{"formula": "SiO₂ in a low-density amorphous state", "case": "reaction Si-O + HF → Si-F + H-O of one molecule with one Si-O bond, at one 1.61 Å bond picked for a low transition state, with the attacked Si bonded to 4 O, and the leaving O to 2 Si at an angle of 125° to the bond", "xc": "rev-vdW-DF2 on r2SCAN+rVV10 geometries", "remark": "not checked against measurements; the glass is a bond-switching model", "energy of the molecule beside the bond before it reacts (relative to the free gas and the empty glass) [eV]": -0.22}
{"formula": "a-Si:H with C_H = 10 at.% (simulation cell: H₁₂Si₁₀₈)", "case": "reaction Si-H + HF → Si-F + H2 of one molecule with one Si-H bond, at one 1.5 Å bond picked as typical, with the attacked Si bonded to H at 1.50, Si at 2.35, Si at 2.36 and Si at 2.36 Å, and the leaving H to 1 Si", "xc": "r2SCAN+rVV10", "remark": "not checked against measurements; a learned potential made the glass; some cells of the glass have a lower form", "energy of the molecule beside the bond before it reacts (relative to the free gas and the empty glass) [eV]": -0.23}
{"formula": "amorphous-phase Al₂SiO₅", "case": "reaction Si-O + H2O → Si-OH + H-O of one molecule with one Si-O bond, at one 1.6 Å bond picked as typical, with the attacked Si bonded to 4 O, and the leaving O to 2 Si at an angle of 137° to the bond", "xc": "rev-vdW-DF2 on r2SCAN+rVV10 geometries", "remark": "not checked against measurements; a learned potential made the glass; other bonds change too; the search is unsure in glasses with a metal", "energy of the molecule beside the bond before it reacts (relative to the free gas and the empty glass) [eV]": -0.47}
{"formula": "amorphous-phase HfAl₂O₅", "case": "reaction Al-O + H2O → Al-OH + H-O of one molecule with one Al-O bond, at one 1.75 Å bond picked as typical, with the attacked Al bonded to 4 O, and the leaving O to 1 Al and 2 Hf at angles of 96° and 126° to the bond", "xc": "rev-vdW-DF2 on r2SCAN+rVV10 geometries", "remark": "not checked against measurements; a learned potential made the glass; other bonds change too; the search is unsure in glasses with a metal; includes a lasting rearrangement of the glass", "energy of the molecule beside the bond before it reacts (relative to the free gas and the empty glass) [eV]": 0.56}
{"formula": "OSG (SiCOH) with one methyl group per Si atom (modeled as Si₂₂C₂₂O₃₃H₆₆)", "case": "reaction Si-O + HBr → Si-Br + H-O of one molecule with one Si-O bond, at one 1.63 Å bond picked as typical, with the attacked Si bonded to 3 O and 1 C, and the leaving O to 2 Si at an angle of 133° to the bond", "xc": "rev-vdW-DF2 on r2SCAN+rVV10 geometries", "remark": "not checked against measurements; the glass is a bond-switching model", "energy of the molecule beside the bond before it reacts (relative to the free gas and the empty glass) [eV]": 0.07}
{"formula": "amorphous SiBCN containing 8 atomic percent hydrogen (modeled as Si₂₈B₂₄N₅₄C₈H₁₀)", "case": "reaction Si-N + NH3 → Si-NH2 + H-N of one molecule with one Si-N bond, at one 1.67 Å bond picked as typical, with the attacked Si bonded to 3 N and 1 C, and the leaving N to 3 Si at angles of 124° and 140° to the bond", "xc": "r2SCAN+rVV10", "remark": "not checked against measurements; the glass is a bond-switching model; this glass's gap and easiest reactions may be those of defects", "energy of the molecule beside the bond before it reacts (relative to the free gas and the empty glass) [eV]": 2.71}
{"formula": "borophosphosilicate glass with three B and two P to 14 Si (modelled as Si28B6P4O75)", "case": "reaction B-O + HF → B-F + H-O of one molecule with one B-O bond, at one 1.37 Å bond picked for a low transition state, with the attacked B bonded to 3 O, and the leaving O to 1 B and 1 Si at an angle of 127° to the bond", "xc": "rev-vdW-DF2 on r2SCAN+rVV10 geometries", "remark": "not checked against measurements; the glass is a bond-switching model", "energy of the molecule beside the bond before it reacts (relative to the free gas and the empty glass) [eV]": -0.39}
{"formula": "Si₄₀C₄₄H₆₀ model of a-SiC:H at 42 at% H", "case": "reaction Si-CH3 + HF → Si-F + CH4 of one molecule with one Si-CH3 bond, at one 1.88 Å bond picked as typical, with the attacked Si bonded to 4 C, and the leaving C to 3 H and 1 Si at angles of 106°, 108° and 120° to the bond", "xc": "r2SCAN+rVV10", "remark": "not checked against measurements; the glass is a bond-switching model", "energy of the molecule beside the bond before it reacts (relative to the free gas and the empty glass) [eV]": -0.37}
{"formula": "amorphous SiOCN containing 11 atomic percent hydrogen (modeled as Si₄₀O₄₀N₁₈C₁₀H₁₄)", "case": "reaction Si-O + NH3 → Si-NH2 + H-O of one molecule with one Si-O bond, at one 1.64 Å bond picked as typical, with the attacked Si bonded to 4 O, and the leaving O to 2 Si at an angle of 114° to the bond", "xc": "rev-vdW-DF2 on r2SCAN+rVV10 geometries", "remark": "not checked against measurements; the glass is a bond-switching model", "energy of the molecule beside the bond before it reacts (relative to the free gas and the empty glass) [eV]": -0.29}
{"formula": "organosilicate glass (SiCOH) with CH3/Si = 2/3 (Si₂₇C₁₈O₄₅H₅₄ model)", "case": "reaction Si-O + CH3OH → Si-OCH3 + H-O of one molecule with one Si-O bond, at one 1.62 Å bond picked as typical, with the attacked Si bonded to 4 O, and the leaving O to 2 Si at an angle of 145° to the bond", "xc": "r2SCAN on r2SCAN+rVV10 geometries", "remark": "not checked against measurements; the glass is a bond-switching model", "energy of the molecule beside the bond before it reacts (relative to the free gas and the empty glass) [eV]": -0.24}
{"formula": "H-free amorphous silicon oxycarbide with 9 at.% C (Si₄₂C₁₀O₆₄ model)", "case": "reaction Si-O + HF → Si-F + H-O of one molecule with one Si-O bond, at one 1.7 Å bond picked for a low transition state, with the attacked Si bonded to 3 O and 1 C, and the leaving O to 2 Si at an angle of 125° to the bond", "xc": "r2SCAN+rVV10", "remark": "not checked against measurements; the glass is a bond-switching model", "energy of the molecule beside the bond before it reacts (relative to the free gas and the empty glass) [eV]": -0.43}
{"formula": "Si₃₆N₂₂C₂₈H₅₄ model of a-SiCN:H at 39 at% H", "case": "reaction Si-C + HCl → Si-Cl + H-C of one molecule with one Si-C bond, at one 1.85 Å bond picked as typical, with the attacked Si bonded to 1 H, 1 N and 2 C, and the leaving C to 1 H and 3 Si at angles of 106°, 110° and 116° to the bond", "xc": "r2SCAN+rVV10", "remark": "not checked against measurements; the glass is a bond-switching model", "energy of the molecule beside the bond before it reacts (relative to the free gas and the empty glass) [eV]": -0.23}
{"formula": "amorphous-phase HfSiO₄", "case": "reaction Hf-O + H2 → Hf-H + H-O of one molecule with one Hf-O bond, at one 2.06 Å bond picked as typical, with the attacked Hf bonded to 6 O, and the leaving O to 3 Hf at angles of 111° and 115° to the bond", "xc": "r2SCAN on r2SCAN+rVV10 geometries", "remark": "not checked against measurements; a learned potential made the glass; the search is unsure in glasses with a metal", "energy of the molecule beside the bond before it reacts (relative to the free gas and the empty glass) [eV]": 0.08}
{"formula": "OSG (SiCOH) with a Si-CH₂-Si to Si-O-Si ratio of 1:3 (Si₃₂C₁₆O₄₈H₃₂ cell)", "case": "reaction Si-O + HCl → Si-Cl + H-O of one molecule with one Si-O bond, at one 1.63 Å bond picked for a low transition state, with the attacked Si bonded to 2 O and 2 C, and the leaving O to 2 Si at an angle of 134° to the bond", "xc": "r2SCAN+rVV10", "remark": "not checked against measurements; the glass is a bond-switching model", "energy of the molecule beside the bond before it reacts (relative to the free gas and the empty glass) [eV]": -0.46}
{"formula": "FSG dielectric (SiOF) with [F] = 7 at.% (Si₃₆F₈O₆₈)", "case": "reaction Si-F + H2 → Si-H + HF of one molecule with one Si-F bond, at one 1.59 Å bond picked as typical, with the attacked Si bonded to 1 F and 3 O, and the leaving F to 1 Si", "xc": "PBE0-D3(BJ) on r2SCAN+rVV10 geometries", "remark": "not checked against measurements; the glass is a bond-switching model", "energy of the molecule beside the bond before it reacts (relative to the free gas and the empty glass) [eV]": -0.11}
{"formula": "amorphous SiO₂ with one OH group per six Si atoms (Si₃₆O₇₅H₆ model)", "case": "reaction Si-OH + HF → Si-F + H2O of one molecule with one Si-OH bond, at one 1.61 Å bond picked as typical, with the attacked Si bonded to 4 O, and the leaving O to 1 H and 1 Si at an angle of 127° to the bond", "xc": "rev-vdW-DF2 on r2SCAN+rVV10 geometries", "remark": "not checked against measurements; the glass is a bond-switching model", "energy of the molecule beside the bond before it reacts (relative to the free gas and the empty glass) [eV]": -0.47}
{"formula": "amorphous-phase Si₄O₅N₂", "case": "reaction Si-N + H2O → Si-OH + H-N of one molecule with one Si-N bond, at one 1.73 Å bond picked as typical, with the attacked Si bonded to 2 O and 2 N, and the leaving N to 3 Si at angles of 107° and 129° to the bond", "xc": "PBE0-D3(BJ) on r2SCAN+rVV10 geometries", "remark": "not checked against measurements; a learned potential made the glass; other bonds change too", "energy of the molecule beside the bond before it reacts (relative to the free gas and the empty glass) [eV]": -0.57}
{"formula": "hydrogenated amorphous silicon carbonitride (SiCN:H) with 21% H (modelled as Si46N32C26H28)", "case": "reaction Si-C + HF → Si-F + H-C of one molecule with one Si-C bond, at one 1.96 Å bond picked for a low transition state, with the attacked Si bonded to 1 N and 3 C, and the leaving C to 4 Si at angles of 85°, 110° and 132° to the bond", "xc": "rev-vdW-DF2 on r2SCAN+rVV10 geometries", "remark": "not checked against measurements; the glass is a bond-switching model; this glass's gap and easiest reactions may be those of defects", "energy of the molecule beside the bond before it reacts (relative to the free gas and the empty glass) [eV]": -0.72}
{"formula": "amorphous-phase Si₃N₄", "case": "reaction Si-N + HF → Si-F + H-N of one molecule with one Si-N bond, at one 1.66 Å bond picked for a low transition state, with the attacked Si bonded to 4 N, and the leaving N to 3 Si at angles of 113° and 121° to the bond", "xc": "r2SCAN+rVV10", "remark": "not checked against measurements; a learned potential made the glass", "energy of the molecule beside the bond before it reacts (relative to the free gas and the empty glass) [eV]": -0.64}
{"formula": "amorphous SrTiO3", "case": "reaction Ti-O + H2O → Ti-OH + H-O of one molecule with one Ti-O bond, at one 1.87 Å bond picked as typical, with the attacked Ti bonded to 4 O, and the leaving O to 2 Ti and 2 Sr at angles of 89°, 91° and 136° to the bond", "xc": "rev-vdW-DF2 on r2SCAN+rVV10 geometries", "remark": "not checked against measurements; a learned potential made the glass; other bonds change too; the search is unsure in glasses with a metal", "energy of the molecule beside the bond before it reacts (relative to the free gas and the empty glass) [eV]": 0.21}
{"formula": "amorphous ZrSiO4", "case": "reaction Si-O + H2O → Si-OH + H-O of one molecule with one Si-O bond, at one 1.67 Å bond picked as typical, with the attacked Si bonded to 4 O, and the leaving O to 1 Si and 2 Zr at angles of 126° and 129° to the bond", "xc": "PBE0-D3(BJ) on r2SCAN+rVV10 geometries", "remark": "not checked against measurements; a learned potential made the glass; other bonds change too; the search is unsure in glasses with a metal", "energy of the molecule beside the bond before it reacts (relative to the free gas and the empty glass) [eV]": -1.12}
{"formula": "a-SiO_x with x = 1.75 (simulation cell: Si₄₀O₇₀)", "case": "reaction Si-O + HF → Si-F + H-O of one molecule with one Si-O bond, at one 1.62 Å bond picked as typical, with the attacked Si bonded to 4 O, and the leaving O to 2 Si at an angle of 135° to the bond", "xc": "r2SCAN on r2SCAN+rVV10 geometries", "remark": "not checked against measurements; the glass is a bond-switching model", "energy of the molecule beside the bond before it reacts (relative to the free gas and the empty glass) [eV]": -0.35}
{"formula": "PSG with a cation fraction P/(P + Si) of 1/9 (model Si₃₂P₄O₇₄)", "case": "reaction P-O + H2O → P-OH + H-O of one molecule with one P-O bond, at one 1.57 Å bond picked as typical, with the attacked P bonded to 4 O, and the leaving O to 1 P and 1 Si at an angle of 132° to the bond", "xc": "r2SCAN on r2SCAN+rVV10 geometries", "remark": "not checked against measurements; the glass is a bond-switching model", "energy of the molecule beside the bond before it reacts (relative to the free gas and the empty glass) [eV]": -0.48}
{"formula": "amorphous HfO2", "case": "reaction Hf-O + H2O → Hf-OH + H-O of one molecule with one Hf-O bond, at one 1.92 Å bond picked for a low transition state and for a low product, with the attacked Hf bonded to 7 O, and the leaving O to 2 Hf at an angle of 113° to the bond", "xc": "r2SCAN on r2SCAN+rVV10 geometries", "remark": "not checked against measurements; a learned potential made the glass; other bonds change too; the search is unsure in glasses with a metal", "energy of the molecule beside the bond before it reacts (relative to the free gas and the empty glass) [eV]": -1.03}
{"formula": "amorphous Hf2Si2O5N2", "case": "reaction Hf-O + HF → Hf-F + H-O of one molecule with one Hf-O bond, at one 1.89 Å bond picked as typical, with the attacked Hf bonded to 3 O and 2 N, and the leaving O to 1 Si and 1 Hf at an angle of 157° to the bond", "xc": "r2SCAN+rVV10", "remark": "not checked against measurements; a learned potential made the glass; the search is unsure in glasses with a metal", "energy of the molecule beside the bond before it reacts (relative to the free gas and the empty glass) [eV]": -0.62}
{"formula": "amorphous-phase GeS₂", "case": "reaction Ge-S + HF → Ge-F + H-S of one molecule with one Ge-S bond, at one 2.27 Å bond picked as typical, with the attacked Ge bonded to 4 S, and the leaving S to 2 Ge at an angle of 82° to the bond", "xc": "PBE0-D3(BJ) on r2SCAN+rVV10 geometries", "remark": "not checked against measurements; a learned potential made the glass", "energy of the molecule beside the bond before it reacts (relative to the free gas and the empty glass) [eV]": -0.24}
{"formula": "amorphous-phase GeO₂", "case": "reaction Ge-O + H2O → Ge-OH + H-O of one molecule with one Ge-O bond, at one 1.77 Å bond picked for a low transition state and for a low product, with the attacked Ge bonded to 4 O, and the leaving O to 2 Ge at an angle of 114° to the bond", "xc": "rev-vdW-DF2 on r2SCAN+rVV10 geometries", "remark": "not checked against measurements; a learned potential made the glass", "energy of the molecule beside the bond before it reacts (relative to the free gas and the empty glass) [eV]": -0.51}
{"formula": "silicon-rich a-SiN:H ([H] = 13 at.%, cell composition Si₅₂N₅₆H₁₆)", "case": "reaction Si-N + H2 → Si-H + H-N of one molecule with one Si-N bond, at one 1.75 Å bond picked as typical, with the attacked Si bonded to 4 N, and the leaving N to 3 Si at angles of 125° and 127° to the bond", "xc": "rev-vdW-DF2 on r2SCAN+rVV10 geometries", "remark": "not checked against measurements; the glass is a bond-switching model", "energy of the molecule beside the bond before it reacts (relative to the free gas and the empty glass) [eV]": -0.16}
{"formula": "amorphous-phase Si₂N₂O", "case": "reaction Si-O + H2O → Si-OH + H-O of one molecule with one Si-O bond, at one 1.64 Å bond picked as typical, with the attacked Si bonded to 1 O and 3 N, and the leaving O to 2 Si at an angle of 128° to the bond", "xc": "r2SCAN+rVV10", "remark": "not checked against measurements; a learned potential made the glass", "energy of the molecule beside the bond before it reacts (relative to the free gas and the empty glass) [eV]": -0.21}
{"formula": "amorphous CaMgSi2O6", "case": "reaction Ca-O + H2O → Ca-OH + H-O of one molecule with one Ca-O bond, at one 2.36 Å bond picked as typical, with the attacked Ca bonded to 6 O, and the leaving O to 1 Si, 1 Mg and 1 Ca at angles of 104° and 129° to the bond", "xc": "r2SCAN+rVV10", "remark": "not checked against measurements; a learned potential made the glass; other bonds change too; the search is unsure in glasses with a metal", "energy of the molecule beside the bond before it reacts (relative to the free gas and the empty glass) [eV]": -1.07}
{"formula": "amorphous sp² network of BN", "case": "reaction B-N + HF → B-F + H-N of one molecule with one B-N bond, at one 1.46 Å bond picked for a low transition state, with the attacked B bonded to 3 N, and the leaving N to 3 B at angles of 95° and 139° to the bond", "xc": "PBE0-D3(BJ) on r2SCAN+rVV10 geometries", "remark": "not checked against measurements; the glass is a bond-switching model", "energy of the molecule beside the bond before it reacts (relative to the free gas and the empty glass) [eV]": -0.50}